DFT results

- AgBSe2 in P-1: r²SCAN+rVV10 elastic constant (C11) 33.7 GPa, elastic constant (C12) 14.1 GPa, elastic constant (C13) 7.4 GPa, elastic constant (C22) 48.4 GPa, elastic constant (C23) 9.9 GPa, elastic constant (C33) 22.4 GPa